Calculated properties

At the DFT-r2SCAN level, gadolinium-doped Hf0.5Zr0.5O2 in the polar Pca2_1 phase, Gd on 6.25% of cation sites with compensating V_O on 1.56% of O sites ((111) film at +2% biaxial strain, one quasi-random Hf15Zr15Gd2O63 cell, uniform polarization reversal with the polar and spacer layers swapping roles) (remark: not checked against measurements) shows an energy of the reversed state relative to the start, with the dopants left in place of 9.0 meV per formula unit and a spontaneous polarization (half the charge switched along c) of 39.9 μC/cm².

At the HISS level, V_N near the Si3N4/Al0.25Ga0.75N interface on the polar faces of Al0.25Ga0.75N (3.4 Å into the amorphous Si3N4 from interface 1, the metal face, (0001), of Al0.25Ga0.75N against Si3N4, at a site bonded to 3 Si) (remark: one site in one model; includes a wider rearrangement of the stack; the same calculation in HSE06 missed its lab check) shows an effective correlation energy U (charge 0) of 0.30 eV.